r²SCAN predicts that the niobium tantalum vanadium nitride Nb$_3$TaVN$_5$ (space group Cm) (remark: doubtful: the average over energy may be far from the value at the Fermi level itself, and can even change the other way) has an average DOS within approximately ±0.2 eV of the Fermi level of 0.102 states/eV per atom.

WC predicts that WCo$_8$ intermetallic (space group I4/mmm) has an average DOS within approximately ±0.2 eV of the Fermi level of 1.267 states/eV per atom, a spin polarization near E$_F$ of -59.08 % and a maximum local spin moment of 1.342 μB.

HSE predicts that infinite-layer LaNiO$_2$ (at 15 GPa) has an average DOS within approximately ±0.2 eV of the Fermi level of 0.075 states/eV per atom, a spin polarization near E$_F$ of 74.99 % and a maximum local spin moment of 0.981 μB.

LDA (VWN) gives Nb$_3$C$_2$N (space group Immm) an average DOS within approximately ±0.2 eV of the Fermi level of 0.382 states/eV per atom.